DFT results

| Crystal | System | Functional | Remark | Reaction energy relative to the gas-phase molecule and the pristine glass (negative = exothermic) [eV] |
|---|---|---|---|---|
| amorphous La2Si2O7 | reaction La-O + HF → La-F + H-O of one molecule with one La-O bond, mean over 3 typical bonds | PBE0-D3(BJ) on r2SCAN+rVV10 geometries | the same calculation in r2SCAN+rVV10 missed its lab check on reaction energies; a learned potential made the glass; the search is unsure in glasses with a metal; many such bonds gave no path | -0.55 |
| non-crystalline Hf₂Si₂O₅N₂ | reaction Si-O + H2O → Si-OH + H-O of one molecule with one Si-O bond, at one Si–O–Si bridge of 132° chosen for a low-energy transition state and product, scissile bond 1.62 Å, 3 O and 1 N around the attacked Si, 2 Si around the leaving O | r2SCAN on r2SCAN+rVV10 geometries | the same calculation in r2SCAN+rVV10 missed its lab check on reaction energies; a learned potential made the glass; other bonds change too; the search is unsure in glasses with a metal; includes a lasting rearrangement of the glass | -0.87 |